Simulation summary

Measurements on Al2O3 (R-3c) find a thermal conductivity of 35 W/(m K) (trigonal). Boltzmann equation in r2SCAN gives alpha-Al<sub>2</sub>O<sub>3</sub> (space group R-3c) (temperature: 300) an orientationally averaged κ<sub>lat</sub> at 300 K from r2SCAN of 36.5 W m⁻¹ K⁻¹, a smallest principal value of the lattice thermal conductivity tensor at 300 K from the Boltzmann transport equation with r²SCAN of 35.35 W m⁻¹ K⁻¹, a r2SCAN Boltzmann-transport lattice thermal conductivity anisotropy (highest/lowest direction) at 300 K of 1.10, a mean relative phonon linewidth at 300 K (BTE, r2SCAN) of 0.72 % and a relative coherence contribution to the lattice thermal conductivity at 300 K (BTE, r2SCAN) of 1.67 %.
Boltzmann equation in r2SCAN gives AlAsO4 (space group P3221) a relative coherence contribution to the lattice thermal conductivity at 300 K (BTE, r2SCAN) of 9.00 %, a r2SCAN Boltzmann-transport lattice thermal conductivity anisotropy (highest/lowest direction) at 300 K of 2.17, a smallest principal value of the lattice thermal conductivity tensor at 300 K from the Boltzmann transport equation with r²SCAN of 3.38 W m⁻¹ K⁻¹, a mean relative phonon linewidth at 300 K (BTE, r2SCAN) of 1.90 %, a BTE-calculated mean phonon thermal conductivity κ<sub>ph</sub> at 300 K using the r²SCAN functional of 4.70 W m⁻¹ K⁻¹ and an average lattice thermal conductivity at 300 K for a grain size of 20 nm (r2SCAN) of 2.3 W m⁻¹ K⁻¹.
r2SCAN+rVV10, harmonic gives TmAgTe2 (space group P3m1) (element: Te) a r2SCAN+vdW rms vibrational amplitude of Te per Cartesian direction at 298 K of 0.124 Å.
r2SCAN meta-GGA gives the (01-12) surface of KBiO3 (space group R-3c) a surface formation energy of 0.82 J/m².
r2SCAN meta-GGA predicts that TlBiO<sub>2</sub> (space group C2/c) has a bulk elastic modulus of 19 GPa.
the Boltzmann equation for a metal (on r2SCAN's electron-phonon coupling, with PBEsol's spin-orbit correction) predicts that Sc2TaB6 (space group P6/mmm) (spin-orbit: if heavy) has a phonon-limited electrical resistivity at 300 K of 7.98 μΩ-cm, a lowest principal value of ρ<sub>e</sub>-ph at 300 K from r2SCAN with any correction for spin-orbit interaction of 7.54 μΩ-cm, a resistivity anisotropy ρ<sub>max</sub>/ρ<sub>min</sub> (r2SCAN, with any spin-orbit correction) of 1.20, an electronic mean free path ℓ at T = 300 K from r²SCAN, with any spin–orbit coupling correction included of 19.8 nm, a Drude relaxation time at 300 K (r2SCAN, with any spin-orbit correction) of 24.1 fs and a 300 K resistivity of 8-nm-wide square nanowires from r2SCAN, corrected for spin-orbit interaction where applicable of 21.9 μΩ-cm.
r2SCAN meta-GGA predicts that the (01-16) surface of La9BiP6S2 (space group P-3m1) has a vacuum work function of 3.02 eV.
r2SCAN meta-GGA gives CaY4ReIr2AlH24 (space group R3m) a modulus of elasticity in shear of 34 GPa and a tensile modulus of 86 GPa.
r2SCAN meta-GGA predicts that LiMnSe<sub>2</sub> (space group P-3m1) has a D<sub>calc</sub> of 4.81 g cm⁻³, an energy relative to competing phases of 10 meV/atom, an atomization energy per atom of 3.48 eV/atom and a N(E<sub>F</sub>) of 0.43 per eV per atom.
r2SCAN meta-GGA gives MoB<sub>2</sub>O<sub>6</sub> (100) (space group C2) a surface formation energy of 1.05 J/m².
r2SCAN meta-GGA predicts that PdCrNbO6 (space group P-421m) has a computed bandgap energy of 0.00 eV.
r2SCAN+DMFT at 600 K with a fixed double counting gives ScMnCo<sub>4</sub>Al<sub>2</sub> (space group P4/mmm) (double counting: fixed, bands: r2scan, kelvin: 600) (remark: sensitive to the assumed scattering) a DMFT-calculated S²/ρ in the PM phase at 600 K of 4.3 μW/(cm K²).